Computed values

Pt4SiGe3 in Cm / r²SCAN / average distance from the Pt site to its 4 nearest neighbors: 2.541 Å
PtSi3C3Sn in Pm, monoclinic / r²SCAN / average distance from the Pt site to its 4 nearest neighbors: 2.324 Å